monoclinic Ba2HgO2Cl2 [C2/m, monoclinic] | r2SCAN-L (remark: doubtful) | hole mass (harmonic mean over directions) 2.944 m_e
tetragonal Y3Hg2Ga [P4/mmm, tetragonal] | rev-vdW-DF2 | energy of formation -0.60 eV per atom
rhombohedral HgGa4Sb4Te [R3m, rhombohedral], [11-20] axis strained uniaxially by +1% | r2SCAN meta-GGA | lattice constant a 4.380 Å | lattice constant c 54.14 Å | density 6.021 g/cm³ | mean distance to the nearest neighbour 2.664 Å | shortest distance from Ga to its first shell of neighbours 2.634 Å | longest distance from Ga to its first shell of neighbours 2.682 Å
orthorhombic TiNbGaAl [Pmmm, orthorhombic] | vdW-DF3-opt2 | energy of formation -0.39 eV per atom
rhombohedral Rb4SSe [R-3m, rhombohedral] | HLE17 (remark: doubtful) | hole mass (harmonic mean over directions) 4.202 m_e
tetragonal KCaBi [P4/nmm, tetragonal] | r2SCAN meta-GGA | volume 40.9 Å³ per atom
V4MoW3 [Fmmm] | HSE06 hybrid DFT | volume 14.4 Å³ per atom
rhombohedral VGaF6 [R-3, rhombohedral], (0001)-plane biaxial strain: +1.5% | HSE12s | largest spin moment on one atom 1.678 μB | energy relative to the unstrained cell 0.679 meV/atom | mean in-plane stress, positive in tension 0.573 GPa
orthorhombic KAgSe [Cmcm, orthorhombic] | r2SCAN meta-GGA | density 4.266 g/cm³ | mean distance to the nearest neighbour 2.780 Å | lattice constant a 6.561 Å | lattice constant b 8.341 Å | lattice constant c 6.428 Å | mean distance from the Ag site to its 2 nearest neighbours 2.486 Å [experiment: KAgSe (PbFCl type, P4/nmm): density 4.84 g/cm³ (X-ray density, X-ray diffraction)]
tetragonal HfTaZnGa [I-4m2, tetragonal] | MS-B86bl | density of states within about 0.2 eV of the Fermi level 0.550 states/eV per atom | mean Fermi velocity 4.855 10⁵ m/s
SrBrI [P4/nmm] | r2SCAN+D3(BJ) | volume 34.3 Å³ per atom
Ti2Te [P63/mmc] | PET-OMAD-S (machine-learned potential) (remark: without LO-TO splitting) | top optical phonon 331 cm⁻¹
Sn5Ge4Si3 [P3m1] | PET-OMat-S (machine-learned potential) (remark: without LO-TO splitting) | top optical phonon 350 cm⁻¹
monoclinic CsHBrI [Pm, monoclinic] | DFT-LDA | lowest optical phonon at the zone centre (negative if imaginary) 27.65 cm⁻¹ | mean electronic relative permittivity 3.226 | long-wavelength refractive index (mean over directions) 1.796
trigonal ZrVS3Se [P3m1, trigonal] | PBEsol+DMFT | largest lasting moment of a d shell in the paramagnet 0.938 μB | largest instantaneous moment of a d shell 1.957 μB | mass enhancement of the quasiparticles 1.889
famatinite-type Cu3SbSe4 | HISS (remark: doubtful) | calculated smallest direct gap 0.801 eV [experiment: band gap 0.31 eV (298 K)]